gaseous BH(NH2)2, name: diaminoborane | binary-encounter-Bethe (BEB) theory on Hartree-Fock orbitals with an ωB97M-V threshold (remark: not checked against measurements) | Maxwell-averaged electron ionisation rate coefficient ⟨σv⟩ at T_e = 2 eV: 1.8e-16 m³/s | Maxwell-averaged electron ionisation rate coefficient ⟨σv⟩ at T_e = 3 eV: 1.4e-15 m³/s | Maxwell-averaged electron ionisation rate coefficient ⟨σv⟩ at T_e = 5 eV: 9.1e-15 m³/s | Maxwell-averaged electron ionisation rate coefficient ⟨σv⟩ at T_e = 10 eV: 4.8e-14 m³/s
gaseous CoCl2(PMe3), name: dichloro(trimethylphosphine)cobalt | binary-encounter-Bethe (BEB) theory on Hartree-Fock orbitals with an ωB97M-V threshold (remark: not checked against measurements; its ionization threshold is unsure; Hartree-Fock's electronic state may differ from DFT's) | Maxwell-averaged electron ionisation rate coefficient ⟨σv⟩ at T_e = 2 eV: 4.2e-16 m³/s | Maxwell-averaged electron ionisation rate coefficient ⟨σv⟩ at T_e = 3 eV: 3.7e-15 m³/s | Maxwell-averaged electron ionisation rate coefficient ⟨σv⟩ at T_e = 5 eV: 2.5e-14 m³/s | Maxwell-averaged electron ionisation rate coefficient ⟨σv⟩ at T_e = 10 eV: 1.4e-13 m³/s
gaseous AlMeBr2, name: dibromo(methyl)aluminium | binary-encounter-Bethe (BEB) theory on Hartree-Fock orbitals with an ωB97M-V threshold (remark: not checked against measurements) | Maxwell-averaged electron ionisation rate coefficient ⟨σv⟩ at T_e = 2 eV: 3.2e-16 m³/s | Maxwell-averaged electron ionisation rate coefficient ⟨σv⟩ at T_e = 3 eV: 2.9e-15 m³/s | Maxwell-averaged electron ionisation rate coefficient ⟨σv⟩ at T_e = 5 eV: 2e-14 m³/s | Maxwell-averaged electron ionisation rate coefficient ⟨σv⟩ at T_e = 10 eV: 1e-13 m³/s
gaseous Ir(EtCp)(CO), name: carbonyl(ethylcyclopentadienyl)iridium | binary-encounter-Bethe (BEB) theory on Hartree-Fock orbitals with an ωB97M-V threshold (remark: not checked against measurements; Hartree-Fock's electronic state may differ from DFT's; a ground state's spin is unsure) | Maxwell-averaged electron ionisation rate coefficient ⟨σv⟩ at T_e = 2 eV: 1.1e-15 m³/s | Maxwell-averaged electron ionisation rate coefficient ⟨σv⟩ at T_e = 3 eV: 6.5e-15 m³/s | Maxwell-averaged electron ionisation rate coefficient ⟨σv⟩ at T_e = 5 eV: 3.5e-14 m³/s | Maxwell-averaged electron ionisation rate coefficient ⟨σv⟩ at T_e = 10 eV: 1.7e-13 m³/s
gaseous (CH2SiH2)3, name: 1,3,5-trisilacyclohexane | binary-encounter-Bethe (BEB) theory on Hartree-Fock orbitals with an ωB97M-V threshold (remark: not checked against measurements) | Maxwell-averaged electron ionisation rate coefficient ⟨σv⟩ at T_e = 2 eV: 4e-16 m³/s | Maxwell-averaged electron ionisation rate coefficient ⟨σv⟩ at T_e = 3 eV: 3.7e-15 m³/s | Maxwell-averaged electron ionisation rate coefficient ⟨σv⟩ at T_e = 5 eV: 2.6e-14 m³/s | Maxwell-averaged electron ionisation rate coefficient ⟨σv⟩ at T_e = 10 eV: 1.4e-13 m³/s
gaseous Mg(SiH3)2, name: bis(silyl)magnesium | binary-encounter-Bethe (BEB) theory on Hartree-Fock orbitals with an ωB97M-V threshold (remark: not checked against measurements) | Maxwell-averaged electron ionisation rate coefficient ⟨σv⟩ at T_e = 2 eV: 7.9e-16 m³/s | Maxwell-averaged electron ionisation rate coefficient ⟨σv⟩ at T_e = 3 eV: 5.2e-15 m³/s | Maxwell-averaged electron ionisation rate coefficient ⟨σv⟩ at T_e = 5 eV: 2.8e-14 m³/s | Maxwell-averaged electron ionisation rate coefficient ⟨σv⟩ at T_e = 10 eV: 1.2e-13 m³/s
gaseous SbClBr, name: bromochloroantimony | binary-encounter-Bethe (BEB) theory on Hartree-Fock orbitals with an ωB97M-V threshold (remark: not checked against measurements) | Maxwell-averaged electron ionisation rate coefficient ⟨σv⟩ at T_e = 2 eV: 4.8e-16 m³/s | Maxwell-averaged electron ionisation rate coefficient ⟨σv⟩ at T_e = 3 eV: 3.5e-15 m³/s | Maxwell-averaged electron ionisation rate coefficient ⟨σv⟩ at T_e = 5 eV: 2e-14 m³/s | Maxwell-averaged electron ionisation rate coefficient ⟨σv⟩ at T_e = 10 eV: 9.4e-14 m³/s
gaseous WOS2, name: oxodisulfidotungsten | binary-encounter-Bethe (BEB) theory on Hartree-Fock orbitals with an ωB97M-V threshold (remark: not checked against measurements; Hartree-Fock's electronic state may differ from DFT's) | Maxwell-averaged electron ionisation rate coefficient ⟨σv⟩ at T_e = 2 eV: 4.4e-16 m³/s | Maxwell-averaged electron ionisation rate coefficient ⟨σv⟩ at T_e = 3 eV: 3.4e-15 m³/s | Maxwell-averaged electron ionisation rate coefficient ⟨σv⟩ at T_e = 5 eV: 2.1e-14 m³/s | Maxwell-averaged electron ionisation rate coefficient ⟨σv⟩ at T_e = 10 eV: 9.9e-14 m³/s
gaseous TeO, name: tellurium monoxide | binary-encounter-Bethe (BEB) theory on Hartree-Fock orbitals with an ωB97M-V threshold (remark: not checked against measurements) | Maxwell-averaged electron ionisation rate coefficient ⟨σv⟩ at T_e = 2 eV: 2.9e-16 m³/s | Maxwell-averaged electron ionisation rate coefficient ⟨σv⟩ at T_e = 3 eV: 2e-15 m³/s | Maxwell-averaged electron ionisation rate coefficient ⟨σv⟩ at T_e = 5 eV: 1.1e-14 m³/s | Maxwell-averaged electron ionisation rate coefficient ⟨σv⟩ at T_e = 10 eV: 4.9e-14 m³/s
gaseous CuCp(NMe3), name: (cyclopentadienyl)(trimethylamine)copper | binary-encounter-Bethe (BEB) theory on Hartree-Fock orbitals with an ωB97M-V threshold (remark: not checked against measurements; its ionization threshold is unsure; Hartree-Fock's electronic state may differ from DFT's) | Maxwell-averaged electron ionisation rate coefficient ⟨σv⟩ at T_e = 2 eV: 1.8e-15 m³/s | Maxwell-averaged electron ionisation rate coefficient ⟨σv⟩ at T_e = 3 eV: 8.5e-15 m³/s | Maxwell-averaged electron ionisation rate coefficient ⟨σv⟩ at T_e = 5 eV: 3.8e-14 m³/s | Maxwell-averaged electron ionisation rate coefficient ⟨σv⟩ at T_e = 10 eV: 1.7e-13 m³/s
gaseous ZnMe(OSiH3), name: methyl(siloxo)zinc | binary-encounter-Bethe (BEB) theory on Hartree-Fock orbitals with an ωB97M-V threshold (remark: not checked against measurements) | Maxwell-averaged electron ionisation rate coefficient ⟨σv⟩ at T_e = 2 eV: 1.9e-16 m³/s | Maxwell-averaged electron ionisation rate coefficient ⟨σv⟩ at T_e = 3 eV: 1.8e-15 m³/s | Maxwell-averaged electron ionisation rate coefficient ⟨σv⟩ at T_e = 5 eV: 1.3e-14 m³/s | Maxwell-averaged electron ionisation rate coefficient ⟨σv⟩ at T_e = 10 eV: 7.1e-14 m³/s
gaseous Pt(CO)2(NCMe), name: (acetonitrile)dicarbonylplatinum | binary-encounter-Bethe (BEB) theory on Hartree-Fock orbitals with an ωB97M-V threshold (remark: not checked against measurements; Hartree-Fock's electronic state may differ from DFT's) | Maxwell-averaged electron ionisation rate coefficient ⟨σv⟩ at T_e = 2 eV: 8.2e-16 m³/s | Maxwell-averaged electron ionisation rate coefficient ⟨σv⟩ at T_e = 3 eV: 4.9e-15 m³/s | Maxwell-averaged electron ionisation rate coefficient ⟨σv⟩ at T_e = 5 eV: 2.6e-14 m³/s | Maxwell-averaged electron ionisation rate coefficient ⟨σv⟩ at T_e = 10 eV: 1.2e-13 m³/s
gaseous ClO2F, name: fluorodioxochlorine | binary-encounter-Bethe (BEB) theory on Hartree-Fock orbitals with an ωB97M-V threshold (remark: not checked against measurements) | Maxwell-averaged electron ionisation rate coefficient ⟨σv⟩ at T_e = 2 eV: 1.9e-17 m³/s | Maxwell-averaged electron ionisation rate coefficient ⟨σv⟩ at T_e = 3 eV: 2.7e-16 m³/s | Maxwell-averaged electron ionisation rate coefficient ⟨σv⟩ at T_e = 5 eV: 2.9e-15 m³/s | Maxwell-averaged electron ionisation rate coefficient ⟨σv⟩ at T_e = 10 eV: 2.3e-14 m³/s
gaseous Zn(EtCp)2, name: bis(ethylcyclopentadienyl)zinc | binary-encounter-Bethe (BEB) theory on Hartree-Fock orbitals with an ωB97M-V threshold (remark: not checked against measurements) | Maxwell-averaged electron ionisation rate coefficient ⟨σv⟩ at T_e = 2 eV: 1.7e-15 m³/s | Maxwell-averaged electron ionisation rate coefficient ⟨σv⟩ at T_e = 3 eV: 9.9e-15 m³/s | Maxwell-averaged electron ionisation rate coefficient ⟨σv⟩ at T_e = 5 eV: 5.2e-14 m³/s | Maxwell-averaged electron ionisation rate coefficient ⟨σv⟩ at T_e = 10 eV: 2.5e-13 m³/s
gaseous CHF=CH, name: 2-fluorovinyl radical | binary-encounter-Bethe (BEB) theory on Hartree-Fock orbitals with an ωB97M-V threshold (remark: not checked against measurements) | Maxwell-averaged electron ionisation rate coefficient ⟨σv⟩ at T_e = 2 eV: 7.1e-17 m³/s | Maxwell-averaged electron ionisation rate coefficient ⟨σv⟩ at T_e = 3 eV: 6.4e-16 m³/s | Maxwell-averaged electron ionisation rate coefficient ⟨σv⟩ at T_e = 5 eV: 4.7e-15 m³/s | Maxwell-averaged electron ionisation rate coefficient ⟨σv⟩ at T_e = 10 eV: 2.8e-14 m³/s
gaseous La(iPr-fmd), name: (N,N'-diisopropylformamidinato)lanthanum | binary-encounter-Bethe (BEB) theory on Hartree-Fock orbitals with an ωB97M-V threshold (remark: not checked against measurements; Hartree-Fock's electronic state may differ from DFT's; a ground state's spin is unsure) | Maxwell-averaged electron ionisation rate coefficient ⟨σv⟩ at T_e = 2 eV: 1.2e-14 m³/s | Maxwell-averaged electron ionisation rate coefficient ⟨σv⟩ at T_e = 3 eV: 3.6e-14 m³/s | Maxwell-averaged electron ionisation rate coefficient ⟨σv⟩ at T_e = 5 eV: 1e-13 m³/s | Maxwell-averaged electron ionisation rate coefficient ⟨σv⟩ at T_e = 10 eV: 3e-13 m³/s
gaseous TiCp(OMe), name: (cyclopentadienyl)(methoxo)titanium | binary-encounter-Bethe (BEB) theory on Hartree-Fock orbitals with an ωB97M-V threshold (remark: not checked against measurements; Hartree-Fock's electronic state may differ from DFT's) | Maxwell-averaged electron ionisation rate coefficient ⟨σv⟩ at T_e = 2 eV: 1.1e-15 m³/s | Maxwell-averaged electron ionisation rate coefficient ⟨σv⟩ at T_e = 3 eV: 5.9e-15 m³/s | Maxwell-averaged electron ionisation rate coefficient ⟨σv⟩ at T_e = 5 eV: 3e-14 m³/s | Maxwell-averaged electron ionisation rate coefficient ⟨σv⟩ at T_e = 10 eV: 1.4e-13 m³/s
gaseous MoO3, name: molybdenum trioxide | binary-encounter-Bethe (BEB) theory on Hartree-Fock orbitals with an ωB97M-V threshold (remark: not checked against measurements; Hartree-Fock's electronic state may differ from DFT's) | Maxwell-averaged electron ionisation rate coefficient ⟨σv⟩ at T_e = 2 eV: 6.5e-17 m³/s | Maxwell-averaged electron ionisation rate coefficient ⟨σv⟩ at T_e = 3 eV: 7.6e-16 m³/s | Maxwell-averaged electron ionisation rate coefficient ⟨σv⟩ at T_e = 5 eV: 6.5e-15 m³/s | Maxwell-averaged electron ionisation rate coefficient ⟨σv⟩ at T_e = 10 eV: 4.2e-14 m³/s
gaseous TeOCl2, name: dichlorooxotellurium | binary-encounter-Bethe (BEB) theory on Hartree-Fock orbitals with an ωB97M-V threshold (remark: not checked against measurements) | Maxwell-averaged electron ionisation rate coefficient ⟨σv⟩ at T_e = 2 eV: 1.6e-16 m³/s | Maxwell-averaged electron ionisation rate coefficient ⟨σv⟩ at T_e = 3 eV: 1.6e-15 m³/s | Maxwell-averaged electron ionisation rate coefficient ⟨σv⟩ at T_e = 5 eV: 1.2e-14 m³/s | Maxwell-averaged electron ionisation rate coefficient ⟨σv⟩ at T_e = 10 eV: 7.2e-14 m³/s
gaseous CoO(OH), name: hydroxooxocobalt | binary-encounter-Bethe (BEB) theory on Hartree-Fock orbitals with an ωB97M-V threshold (remark: not checked against measurements; its ionization threshold is unsure; Hartree-Fock's electronic state may differ from DFT's) | Maxwell-averaged electron ionisation rate coefficient ⟨σv⟩ at T_e = 2 eV: 5.8e-17 m³/s | Maxwell-averaged electron ionisation rate coefficient ⟨σv⟩ at T_e = 3 eV: 6.2e-16 m³/s | Maxwell-averaged electron ionisation rate coefficient ⟨σv⟩ at T_e = 5 eV: 5e-15 m³/s | Maxwell-averaged electron ionisation rate coefficient ⟨σv⟩ at T_e = 10 eV: 3.1e-14 m³/s
gaseous TeOF2, name: difluorooxotellurium | binary-encounter-Bethe (BEB) theory on Hartree-Fock orbitals with an ωB97M-V threshold (remark: not checked against measurements) | Maxwell-averaged electron ionisation rate coefficient ⟨σv⟩ at T_e = 2 eV: 5.2e-17 m³/s | Maxwell-averaged electron ionisation rate coefficient ⟨σv⟩ at T_e = 3 eV: 5.7e-16 m³/s | Maxwell-averaged electron ionisation rate coefficient ⟨σv⟩ at T_e = 5 eV: 4.9e-15 m³/s | Maxwell-averaged electron ionisation rate coefficient ⟨σv⟩ at T_e = 10 eV: 3.3e-14 m³/s
gaseous SnO2, name: tin dioxide | binary-encounter-Bethe (BEB) theory on Hartree-Fock orbitals with an ωB97M-V threshold (remark: not checked against measurements) | Maxwell-averaged electron ionisation rate coefficient ⟨σv⟩ at T_e = 2 eV: 1.1e-16 m³/s | Maxwell-averaged electron ionisation rate coefficient ⟨σv⟩ at T_e = 3 eV: 1.1e-15 m³/s | Maxwell-averaged electron ionisation rate coefficient ⟨σv⟩ at T_e = 5 eV: 7.9e-15 m³/s | Maxwell-averaged electron ionisation rate coefficient ⟨σv⟩ at T_e = 10 eV: 4.3e-14 m³/s
gaseous SnS2, name: tin disulfide | binary-encounter-Bethe (BEB) theory on Hartree-Fock orbitals with an ωB97M-V threshold (remark: not checked against measurements) | Maxwell-averaged electron ionisation rate coefficient ⟨σv⟩ at T_e = 2 eV: 5.5e-16 m³/s | Maxwell-averaged electron ionisation rate coefficient ⟨σv⟩ at T_e = 3 eV: 4.1e-15 m³/s | Maxwell-averaged electron ionisation rate coefficient ⟨σv⟩ at T_e = 5 eV: 2.3e-14 m³/s | Maxwell-averaged electron ionisation rate coefficient ⟨σv⟩ at T_e = 10 eV: 1e-13 m³/s
gaseous AlH2(NCO), name: dihydrido(isocyanato)aluminium | binary-encounter-Bethe (BEB) theory on Hartree-Fock orbitals with an ωB97M-V threshold (remark: not checked against measurements) | Maxwell-averaged electron ionisation rate coefficient ⟨σv⟩ at T_e = 2 eV: 1.2e-16 m³/s | Maxwell-averaged electron ionisation rate coefficient ⟨σv⟩ at T_e = 3 eV: 1.2e-15 m³/s | Maxwell-averaged electron ionisation rate coefficient ⟨σv⟩ at T_e = 5 eV: 8.5e-15 m³/s | Maxwell-averaged electron ionisation rate coefficient ⟨σv⟩ at T_e = 10 eV: 4.8e-14 m³/s
gaseous GeH2(py), name: dihydrido(pyridine)germanium | binary-encounter-Bethe (BEB) theory on Hartree-Fock orbitals with an ωB97M-V threshold (remark: not checked against measurements) | Maxwell-averaged electron ionisation rate coefficient ⟨σv⟩ at T_e = 2 eV: 1.3e-15 m³/s | Maxwell-averaged electron ionisation rate coefficient ⟨σv⟩ at T_e = 3 eV: 7e-15 m³/s | Maxwell-averaged electron ionisation rate coefficient ⟨σv⟩ at T_e = 5 eV: 3.3e-14 m³/s | Maxwell-averaged electron ionisation rate coefficient ⟨σv⟩ at T_e = 10 eV: 1.4e-13 m³/s
gaseous Ru(iPrCp), name: (isopropylcyclopentadienyl)ruthenium | binary-encounter-Bethe (BEB) theory on Hartree-Fock orbitals with an ωB97M-V threshold (remark: not checked against measurements; Hartree-Fock's electronic state may differ from DFT's) | Maxwell-averaged electron ionisation rate coefficient ⟨σv⟩ at T_e = 2 eV: 2e-15 m³/s | Maxwell-averaged electron ionisation rate coefficient ⟨σv⟩ at T_e = 3 eV: 9.8e-15 m³/s | Maxwell-averaged electron ionisation rate coefficient ⟨σv⟩ at T_e = 5 eV: 4.6e-14 m³/s | Maxwell-averaged electron ionisation rate coefficient ⟨σv⟩ at T_e = 10 eV: 2e-13 m³/s
gaseous Ta(OEt)3, name: triethoxotantalum | binary-encounter-Bethe (BEB) theory on Hartree-Fock orbitals with an ωB97M-V threshold (remark: not checked against measurements; Hartree-Fock's electronic state may differ from DFT's) | Maxwell-averaged electron ionisation rate coefficient ⟨σv⟩ at T_e = 2 eV: 2.7e-15 m³/s | Maxwell-averaged electron ionisation rate coefficient ⟨σv⟩ at T_e = 3 eV: 1.1e-14 m³/s | Maxwell-averaged electron ionisation rate coefficient ⟨σv⟩ at T_e = 5 eV: 4.5e-14 m³/s | Maxwell-averaged electron ionisation rate coefficient ⟨σv⟩ at T_e = 10 eV: 1.9e-13 m³/s
gaseous MoCp2H, name: bis(cyclopentadienyl)hydridomolybdenum | binary-encounter-Bethe (BEB) theory on Hartree-Fock orbitals with an ωB97M-V threshold (remark: not checked against measurements; Hartree-Fock's electronic state may differ from DFT's) | Maxwell-averaged electron ionisation rate coefficient ⟨σv⟩ at T_e = 2 eV: 1.8e-15 m³/s | Maxwell-averaged electron ionisation rate coefficient ⟨σv⟩ at T_e = 3 eV: 9.7e-15 m³/s | Maxwell-averaged electron ionisation rate coefficient ⟨σv⟩ at T_e = 5 eV: 4.8e-14 m³/s | Maxwell-averaged electron ionisation rate coefficient ⟨σv⟩ at T_e = 10 eV: 2.1e-13 m³/s
gaseous LaMe, name: methyllanthanum | binary-encounter-Bethe (BEB) theory on Hartree-Fock orbitals with an ωB97M-V threshold (remark: not checked against measurements; its ionization threshold is unsure; Hartree-Fock's electronic state may differ from DFT's) | Maxwell-averaged electron ionisation rate coefficient ⟨σv⟩ at T_e = 2 eV: 5.9e-15 m³/s | Maxwell-averaged electron ionisation rate coefficient ⟨σv⟩ at T_e = 3 eV: 2e-14 m³/s | Maxwell-averaged electron ionisation rate coefficient ⟨σv⟩ at T_e = 5 eV: 5.7e-14 m³/s | Maxwell-averaged electron ionisation rate coefficient ⟨σv⟩ at T_e = 10 eV: 1.5e-13 m³/s
gaseous Al(allyl)2, name: bis(allyl)aluminium | binary-encounter-Bethe (BEB) theory on Hartree-Fock orbitals with an ωB97M-V threshold (remark: not checked against measurements) | Maxwell-averaged electron ionisation rate coefficient ⟨σv⟩ at T_e = 2 eV: 1.4e-15 m³/s | Maxwell-averaged electron ionisation rate coefficient ⟨σv⟩ at T_e = 3 eV: 7.3e-15 m³/s | Maxwell-averaged electron ionisation rate coefficient ⟨σv⟩ at T_e = 5 eV: 3.4e-14 m³/s | Maxwell-averaged electron ionisation rate coefficient ⟨σv⟩ at T_e = 10 eV: 1.5e-13 m³/s
gaseous Sn(vinyl)2, name: divinyltin | binary-encounter-Bethe (BEB) theory on Hartree-Fock orbitals with an ωB97M-V threshold (remark: not checked against measurements) | Maxwell-averaged electron ionisation rate coefficient ⟨σv⟩ at T_e = 2 eV: 9.2e-16 m³/s | Maxwell-averaged electron ionisation rate coefficient ⟨σv⟩ at T_e = 3 eV: 5.6e-15 m³/s | Maxwell-averaged electron ionisation rate coefficient ⟨σv⟩ at T_e = 5 eV: 2.8e-14 m³/s | Maxwell-averaged electron ionisation rate coefficient ⟨σv⟩ at T_e = 10 eV: 1.2e-13 m³/s
gaseous MgMe(NH2), name: amido(methyl)magnesium | binary-encounter-Bethe (BEB) theory on Hartree-Fock orbitals with an ωB97M-V threshold (remark: not checked against measurements) | Maxwell-averaged electron ionisation rate coefficient ⟨σv⟩ at T_e = 2 eV: 4.3e-16 m³/s | Maxwell-averaged electron ionisation rate coefficient ⟨σv⟩ at T_e = 3 eV: 2.9e-15 m³/s | Maxwell-averaged electron ionisation rate coefficient ⟨σv⟩ at T_e = 5 eV: 1.6e-14 m³/s | Maxwell-averaged electron ionisation rate coefficient ⟨σv⟩ at T_e = 10 eV: 7.2e-14 m³/s